At the DFT-r2SCAN level, a F-for-O substitution next to a Nb-for-Ti substitution in anatase (titanium(IV) oxide) shows a binding energy (positive = bound) for F_{O}⁺ + Nb_{Ti}⁺ → (F_{O}-Nb_{Ti})²⁺ of -0.18 eV.